Formula & Symmetry & System & Method & Lattice constant a [Å] & Lattice constant c [Å] & Mean distance from the doped site to its 4 nearest neighbours [Å] & Change in volume per atom [%] \\
\hline
AsGaInP & R3m, #160 & O on the P site (O$_{\mathrm{P}}$) (next to 1 Ga and 3 In), 1 out of 8 & GGA-PBE & 4.107 & 40.35 & 2.291 & -2.255 \\